DFT results

According to r2SCAN+rVV10, a free-standing (111) film of 5 cation layers cut from monoclinic (P21/c) ZrO2 (with 2 × (O replaced by 2 F) on each face per 49 Å² cell) (remark: not checked against measurements) has a mean QTAIM charge of the cations in cation plane 1 from the surface (top and bottom averaged) of 2.70 e, a mean QTAIM charge of the cations in cation plane 2 from the surface (top and bottom averaged) of 2.67 e and a mean QTAIM charge of the cations in cation plane 3 from the surface (top and bottom averaged) of 2.67 e.
According to r2SCAN+rVV10, a free-standing (010) film of 6 cation layers cut from monoclinic (P21/c) HfO2 (with 1 NH3 taken up on each face per 26 Å² cell) (remark: not checked against measurements) has a mean QTAIM charge of the cations in cation plane 1 from the surface (top and bottom averaged) of 2.61 e, a mean QTAIM charge of the cations in cation plane 2 from the surface (top and bottom averaged) of 2.65 e and a mean QTAIM charge of the cations in cation plane 3 from the surface (top and bottom averaged) of 2.65 e.
At the r2SCAN+rVV10 level, a free-standing (101) film of 12 cation layers cut from monoclinic (P21/c) Hf0.5Zr0.5O2 (Hf and Zr in alternate planes, bare) (remark: not checked against measurements) shows a mean QTAIM charge of the cations in cation plane 1 from the surface (top and bottom averaged) of 2.55 e, a mean QTAIM charge of the cations in cation plane 2 from the surface (top and bottom averaged) of 2.65 e, a mean QTAIM charge of the cations in cation plane 3 from the surface (top and bottom averaged) of 2.66 e, a mean QTAIM charge of the cations in cation plane 4 from the surface (top and bottom averaged) of 2.66 e, a mean QTAIM charge of the cations in cation plane 5 from the surface (top and bottom averaged) of 2.66 e and a mean QTAIM charge of the cations in cation plane 6 from the surface (top and bottom averaged) of 2.66 e.